First-principles data

Within PBE+D3(BJ), hexagonal ReTi₂WS₈ (P-6m2) is found to have a maximum site-projected spin moment of 0.369 Bohr magnetons.
monoclinic CoMnSi₂O₆ (C2/c) was studied in PBE+U, where its maximum site-projected spin moment equals 4.640 Bohr magnetons.
orthorhombic VK₈O₆ (Cmc2₁) was studied in PBE+U, where its maximum site-projected spin moment equals 0.970 Bohr magnetons.
Within MS2, tetragonal ordered MnSe₀.₂₅Te₀.₇₅ (P4mm) is found to have a maximum site-projected spin moment of 3.809 Bohr magnetons.
monoclinic CrAgCsO₃ (C2/c) was studied in PBE+U, where its maximum site-projected spin moment equals 2.100 Bohr magnetons.
orthorhombic FeK₂Ge₂O₆ (C222₁) was studied in PBE+U, where its maximum site-projected spin moment equals 3.710 Bohr magnetons.
tetragonal Cd₂MnS₃ (I-4m2) (on the lattice of MnHg2S3) was studied in DFT-PBE, where its maximum site-projected spin moment equals 4.493 Bohr magnetons.
Within SCAN, tetragonal ordered Ba₀.₅Ca₀.₅MnO₃ (P4/mmm) (remark: not the ground state) is found to have a maximum site-projected spin moment of 2.610 Bohr magnetons.